- CaAcZnGa (#216): r2SCAN partial DOS of Ca 3d states at EF per eV and Ca atom 0.25, partial DOS of Ac 6d states at EF per eV and Ac atom 0.56, partial DOS of Ac 5f states at EF per eV and Ac atom 0.12, partial DOS of Zn 3d states at EF per eV and Zn atom 0.004, partial DOS of Ga 4s states at EF per eV and Ga atom 0.028, partial DOS of Ga 4p states at EF per eV and Ga atom 0.26
- TiWP (P-62m): r2SCAN partial DOS of Ti 3d states at EF per eV and Ti atom 0.34, partial DOS of W 5d states at EF per eV and W atom 0.51, partial DOS of P 3p states at EF per eV and P atom 0.066